DFT results

C10H8Cl2CoN2 (P-1) by r2SCAN+rVV10 → convex hull distance ΔE_hull 216 meV per atom, cohesive energy of the solid 5.07 eV per atom, crystal density 1.88 g/cm3
NiThSi3 (Cmmm) by r2SCAN → V/N 17.4 A^3/atom
Au2PtRh (P4mm) by r2SCAN → E_f 0.05 eV per atom
LaSe2 (P4/nmm) by r2SCAN+rVV10 → wavelength at the reflectance minimum 520 nm, dip reflectance 15 %
WInMg2O6 (P1) by r2SCAN+U shifted to the HSE06 gap → refractive index at 589 nm for light polarized at 23° to b 2.03, refractive index (589 nm, 46° from c) 2.12, refractive index at 589 nm in a direction 34° from the a axis 2.23
AuPt2B (R-3m) by r2SCAN → calculated band gap with SOC 0.00 eV
C6H7N3O (C2/c) by r2SCAN+rVV10 shifted to the HSE06 gap → b-axis refractive index at 589 nm 1.61, refractive index (589 nm, 4° from c) 1.87, refractive index n for 589 nm light polarised nearly normal to the b–c plane 1.99
Ni2MgLa2 (Immm) by r2SCAN → unscreened Drude plasma frequency ħω_p 3.24 eV, smallest principal Drude plasma energy ħω_p 2.89 eV, lowest plasmon energy ħω_pl 11.61 eV, plasmonic figure of merit −ε′/ε″ at 633 nm 0.17, αs (opaque sample) 39 %, daylight transmittance of a 10 nm film 23 %
Th2TlK3Se6 (C2/m) by r2SCAN+rVV10 → closest Th–Se contact distance 2.75 angstrom, closest K–Se contact distance 3.18 angstrom, closest Tl–Se contact distance 3.22 angstrom
InV4Hf (F-43m) by r2SCAN → small-sphere absorption in water over the 400–700 nm range 13 μm²/μm³, small-sphere absorption in water over the 700–1350 nm range 4.1 μm²/μm³
ZnAuBa4 (P4/mmm) by r2SCAN+rVV10 → normalized volume derivative of the magnetic moment, (V/M)(dM/dV) 2.84, modulus of hydrostatic compression 17.6 GPa
RbKVCl6 (C2) by r2SCAN+U+rVV10 → closest V–Cl contact distance 2.31 angstrom, closest K–Cl contact distance 3.05 angstrom, closest Rb–Cl contact distance 3.24 angstrom
Na2ThSnTe4 (P2/m) by r2SCAN+rVV10 → closest Th–Te contact distance 3.10 angstrom, closest Sn–Te contact distance 3.16 angstrom, closest Na–Te contact distance 3.22 angstrom
CrPbRbF6 (P3) by r2SCAN+U → V/N 15.3 A^3/atom
Pd2LaSb2 (I4/mmm), 121Sb Mössbauer effect by r2SCAN → Sb Mössbauer isomer shift with respect to InSb 1.29 mm/s, e²qQ for Sb -9.25 mm/s, Vzz(Sb) 21.1 ×10²¹ V/m², quadrupole asymmetry parameter for antimony 0.00
Mg4PdPt (C2/m) by r2SCAN → V/N 17.6 A^3/atom
CdSiAsP (Cc) by HSE06 → calculated band gap Eg 1.82 eV
Fe3Nb7B8 (P6/mmm) by r2SCAN → plasma frequency 2.65 eV, square root of the mean-square Fermi velocity 3.41 ×10⁵ m/s, interconnect figure of merit ρλ 25.2 ×10⁻¹⁶ Ω m², minimum plasma frequency 2.59 eV, ħω_p (max) 2.68 eV, figure of merit ρλ along the optimal transport axis 24.8 ×10⁻¹⁶ Ω m²
Ba2Au5Si2 (P4/mmm) by r2SCAN → Fermi-level density of states 0.31 per eV per atom
Au4MnSc (P4/mmm) by r2SCAN → shortest Au–Au distance 2.76 angstrom, closest Mn–Au contact distance 2.83 angstrom, closest Sc–Au contact distance 2.87 angstrom
Ni6GeSb (P4/mmm) by r2SCAN → modulus of elasticity in shear 86.1 GPa, E 226 GPa, Poisson's ratio σ 0.31, crystal density 9.62 g/cm3, modulus of hydrostatic compression 200 GPa, universal anisotropy 0.12
Cu2Pd2Sr3Ge4 (Immm) by r2SCAN → V/N 21.6 A^3/atom
IrSr2N2 (I4/mmm) by HSE06 → max. abs. magnetic moment per Ir atom (within atomic spheres) 0.28 μB
ZnRuCa4 (C2/c) by r2SCAN → Ca 3d PDOS at EF (states/eV/Ca atom) 0.45, Ru 4d PDOS at EF (states/eV/Ru atom) 0.76, Zn 3d PDOS at EF (states/eV/Zn atom) 0.004
VAlInCl6 (P-31c) by r2SCAN+U+rVV10 → electron effective mass m* 1.40 m₀
MoAgCsCl6 (P312) by HSE06 → calculated band gap Eg 1.17 eV
PuSc3Li4Se8 (R-3m) by r2SCAN → convex hull distance ΔE_hull 15 meV per atom, cohesive energy of the solid 4.41 eV per atom, crystal density 4.99 g/cm3, formation energy per atom including spin-orbit coupling -1.793 eV per atom
erbium nickelate (P2_1/c) by r2SCAN+U shifted to the HSE06 gap → refractive index along c* at a wavelength of 589 nm 2.28, b-axis refractive index at 589 nm 2.33, a-axis refractive index at 589 nm 2.47
FeCoP4O12 (C2/c) by r2SCAN+U → O 2p orbital occupancy per atom 4.8, occupied O 2p band center relative to the valence band maximum -5.12 eV
CuPd3Ba2 (R-3m) by r2SCAN → wavelength at the reflectance minimum 740 nm, dip reflectance 45 %
Ge2B2O5 (P1) by r2SCAN → B/G ratio 1.55, longitudinal wave velocity 4.95 km/s, sound velocity vT (shear mode) 2.91 km/s, vm 3.23 km/s, characteristic Debye temperature Θ 417 K, theoretical minimum κL 1.1 W m⁻¹ K⁻¹
FeK4P2S8 (P-1) by r2SCAN+rVV10 → K 3p orbital occupancy per atom 6.0, occupied K 3p band center relative to the valence band maximum -13.73 eV, Fe 3d orbital occupancy per atom 6.6, occupied Fe 3d band center relative to the valence band maximum -1.54 eV, P 3p orbital occupancy per atom 2.8, S 3p orbital occupancy per atom 4.8